Calculated properties

Within TASK, Ba5 Bi2 O1 Te1 (P4/mmm, no. 123) is found to have a hole effective mass m_h* harmonically averaged over directions of 0.322 mₑ.
Within TASK, HfS3 (P21/m) (+1.5% uniaxial strain along [100]) is found to have a hole effective mass m_h* harmonically averaged over directions of 0.883 mₑ.
NaTlZn2P2 (P-3m1) was studied in DFT (LDA) (remark: doubtful), where its hole effective mass m_h* harmonically averaged over directions equals 0.206 mₑ.
Be1 Mg3 S2 Te2 (R3m, no. 160) was studied in SG4, where its hole effective mass m_h* harmonically averaged over directions equals 0.428 mₑ, its G_H equals 16.42 GPa, its Young's modulus (Voigt–Reuss–Hill average) equals 44.46 GPa, its elastic constant C11 equals 79.90 GPa and its elastic constant C12 equals 36.48 GPa.
As1 Ca1 P1 Rb2 Sr1 (Pm, no. 6) (under uniaxial strain of -1.5% in the [100] direction) was studied in TM, where its hole effective mass m_h* harmonically averaged over directions equals 1.035 mₑ.
MgNa2SnS4 (I-4) (on the lattice of MgNa2SnSe4) was studied in DFT-PBEsol, where its hole effective mass m_h* harmonically averaged over directions equals 0.798 mₑ, its G_H equals 9.86 GPa, its Young's modulus (Voigt–Reuss–Hill average) equals 24.15 GPa, its elastic constant C11 equals 38.64 GPa and its elastic constant C12 equals 2.86 GPa.
PbB2S4 (I422) was studied in DFT-PBEsol (remark: doubtful), where its hole effective mass m_h* harmonically averaged over directions equals 0.583 mₑ.
Within r²SCAN+D3(BJ), Ga3 In5 Se4 Te4 (P3m1, no. 156) is found to have a hole effective mass m_h* harmonically averaged over directions of 0.183 mₑ.
Ba2 O6 Sb1 Tl1 (R-3, no. 148) was studied in mTASK (remark: doubtful), where its hole effective mass m_h* harmonically averaged over directions equals 0.808 mₑ.
Within DFT-r2SCAN, CaHfSiO5 (C2/c) (remark: doubtful) is found to have a hole effective mass m_h* harmonically averaged over directions of 1.340 mₑ.
Within r²SCAN+D3(BJ), C18H10S4 (P-1, no. 2) (under an applied pressure of 2 GPa) (remark: doubtful) is found to have a hole effective mass m_h* harmonically averaged over directions of 1.058 mₑ.
Within DFT-HSE06, As1 Bi2 S6 Sb1 Se2 (P1, no. 1) (at the lattice parameters of In2SbAsS6Se2) (remark: doubtful) is found to have a hole effective mass m_h* harmonically averaged over directions of 0.809 mₑ.
Within DFT-r2SCAN, La1 Na1 O8 S1 Se1 (P3m1, no. 156) (remark: doubtful) is found to have a hole effective mass m_h* harmonically averaged over directions of 2.553 mₑ.
YScInN3 (Imm2) (-0.75% uniaxial strain along [001]) was studied in MS2 (remark: doubtful), where its hole effective mass m_h* harmonically averaged over directions equals 0.629 mₑ.
Within GLLB-SC, Hf2 O8 Si1 Ti1 (P2/m, no. 10) (under an applied pressure of 3 GPa) is found to have a hole effective mass m_h* harmonically averaged over directions of 2.454 mₑ.
cubic potassium tantalate was studied in vdW-DF3-opt1 (remark: doubtful), where its hole effective mass m_h* harmonically averaged over directions equals 1.463 mₑ.